* Mo13Nb3 (space group Amm2): r2SCAN+SOC density of states within about 0.4 eV of the Fermi level 0.516 states/eV per atom
* Ni15SbSn4 (space group P4/mmm): MS0 (remark: doubtful: the average over energy may be far from the value at the Fermi level itself, and can even change the other way) density of states within about 0.4 eV of the Fermi level 0.680 states/eV per atom
* InLa3Ru (space group R3c), point defect Pb_In, sublattice concentration 1/6: HSE06 density of states within about 0.4 eV of the Fermi level 0.500 states/eV per atom
* ScTeSe (space group Cmcm), P substituting for Te, 25% P: HSE06 density of states within about 0.4 eV of the Fermi level 0.112 states/eV per atom
* Hf2Mg2Pt3 (space group R3m), point defect Cd_Mg (13-fold site), sublattice concentration 1/8: HSE06 density of states within about 0.4 eV of the Fermi level 0.214 states/eV per atom
* MnNi2O9Sr3 (space group P-3m1): HSE06 density of states within about 0.4 eV of the Fermi level 0.290 states/eV per atom, spin polarisation near the Fermi level 88.60 %, largest spin moment on one atom 2.940 μB
* ordered Zr0.5Ti0.5Se2 (space group P2/m), point defect Re_Ti, sublattice concentration 1/4: MGGAC density of states within about 0.4 eV of the Fermi level 0.099 states/eV per atom, spin polarisation near the Fermi level -9.59 %, net spin moment of the cell 3.01 μB, largest spin moment on one atom 2.141 μB
* S5Se3VW3 (space group P3m1), neutral point defect S_Se (site 3 of 3), 36 atoms/cell: rVV10 density of states within about 0.4 eV of the Fermi level 0.163 states/eV per atom, spin polarisation near the Fermi level -26.06 %, net spin moment of the cell 2.644 μB, largest spin moment on one atom 0.800 μB
* BaLaRu2Ge2 (space group P4mm), Pt substituting for Ru, 1 in 8: HSE06 density of states within about 0.4 eV of the Fermi level 0.523 states/eV per atom
* pentatungsten trisilicide (space group C2/c), point defect Ag_W (15-fold site), sublattice concentration 1/20: r2SCAN+SOC density of states within about 0.4 eV of the Fermi level 0.520 states/eV per atom
* In2GaTe2Se (space group C2), Cl substituting for Se, 1 in 5: PBEsol density of states within about 0.4 eV of the Fermi level 0.401 states/eV per atom
* pentavanadium octasulfide (space group C2/m), point defect La_V (site 3 of 3), sublattice concentration 1/10: HSE06 density of states within about 0.4 eV of the Fermi level 0.016 states/eV per atom, net spin moment of the cell 16 μB, largest spin moment on one atom 1.935 μB
* Ga3Al5N7As (space group Cm), neutral Ga vacancy (site 1 of 3), 32-atom cell: PBEsol density of states within about 0.4 eV of the Fermi level 0.060 states/eV per atom
* NNb8 (space group P42/mnm), point defect S_N, sublattice concentration 1/4: HSE06 density of states within about 0.4 eV of the Fermi level 0.645 states/eV per atom
* Al2Ba12Zn (space group I4/m): HSE12s density of states within about 0.4 eV of the Fermi level 0.992 states/eV per atom, energy of mixing from Ba4Al and Ba4Zn in the I4/m structure -4.004 meV/atom
* Ni6SiS2 (space group I4mm): PBEsol density of states within about 0.4 eV of the Fermi level 0.624 states/eV per atom